* tetragonal CuAlSnS4 in No. 82: r2SCAN K0 45 GPa
* BrClO4 in P21: r2SCAN+D4 cell volume per atom 18.4 Å³/atom